{"compound": "isolated Mo adatom at an Co-alloyed close-packed step edge on Mo(110) (Co in alternate edge sites)", "method": "r²SCAN+rVV10", "remark": "this method missed its lab check on barriers; the added element's arrangement is assumed", "barrier for descending the step by a hop, from its upper edge [eV]": 1.133, "Ehrlich-Schwoebel barrier by a hop (descent saddle less terrace saddle) [eV]": 1.069}
{"compound": "isolated Ir adatom at the B-type step (triangular microfacet) on Hf(0001)", "method": "r²SCAN+rVV10", "remark": "this method missed its lab check on barriers; the adatom is metastable, as it's lower once it enters or rearranges the surface; the program warned about an electronic state; the slab's magnetism may be an artefact", "barrier for descending the step by a hop, from its upper edge [eV]": 2.028, "Ehrlich-Schwoebel barrier by a hop (descent saddle less terrace saddle) [eV]": 1.552, "barrier for descending the step by exchange, from its upper edge [eV]": 0.572, "Ehrlich-Schwoebel barrier by exchange (descent saddle less terrace saddle) [eV]": 0.096}